Computed values

With MACE-MPA-0 (machine-learned potential), we obtain for a $\mathrm{Br_{Cl}}$ center in hexagonal LaCl$_{3}$ in P6$_{3}$/m (1 in 18) a substitutional energy of 0.5 eV. Calculations on a $\mathrm{C_{P}}$ center (site 1 of 2) in tetragonal In$_{2}$AsP in P-4m2 (1 in 6) with optB88-vdW (remark: doubtful: it includes the strain energy of another functional's geometry) yield a substitutional energy of 3.3 eV. Calculations on a $\mathrm{Sb_{Sn}}$ center (site 2 of 2) in orthorhombic Sn$_{3}$GeO$_{8}$ in Immm (1 in 6) with r2SCAN+rVV10 (remark: doubtful: it includes the strain energy of another functional's geometry) yield a substitutional energy of 2.0 eV. Calculations on a $\mathrm{Cl_{O}}$ center (site 5 of 5) in orthorhombic WReO$_{6}$ in Pmma (1 in 24) with r2SCAN (remark: doubtful: it includes the strain energy of another functional's geometry) yield a substitutional energy of 1.7 eV. Calculations on a $\mathrm{As_{Te}}$ center (site 2 of 6) in rhombohedral InSb$_{3}$Te$_{6}$ in R3m (1 in 24) with PET-OMAD-S (machine-learned potential) (remark: doubtful: it includes the strain energy of another functional's geometry) yield a substitutional energy of 0.5 eV. Calculations on a $\mathrm{C_{N}}$ center (site 3 of 4) in rhombohedral GeSi$_{2}$N$_{4}$ in R3m (1 in 16) with r2SCAN yield a substitutional energy of 3.9 eV. Calculations on a $\mathrm{Y_{Sr}}$ center in cubic SrTiO$_{3}$ in Pm-3m (1 in 8) with PET-OMat-S (machine-learned potential) yield a substitutional energy of -0.4 eV. With r2SCAN+rVV10, we obtain for a $\mathrm{B_{Si}}$ center (next to 4 Si) in trigonal GeSi$_{2}$ in P3m1 (1 in 36) (remark: doubtful) a substitutional energy of 0.8 eV. With r2SCAN, we obtain for a $\mathrm{Y_{Zr}}$ center in tetragonal ZrO$_{2}$ (1 in 8) a substitutional energy of 2.5 eV. Calculations on a $\mathrm{Zr_{Ti}}$ center in half-Heusler TiNiSn (1 in 8) with PET-OMat-S (machine-learned potential) yield a substitutional energy of -0.3 eV. Calculations on a $\mathrm{Pb_{Bi}}$ center in tetragonal K$_{2}$AgBiSb$_{2}$ in P-4m2 (1 in 4) with PET-OMAD-S (machine-learned potential) yield a substitutional energy of -0.1 eV. With r2SCAN, we obtain for a $\mathrm{In_{Si}}$ center (site 1 of 7) in trigonal SnSi$_{7}$ in P3m1 (1 in 28) a substitutional energy of 0.9 eV.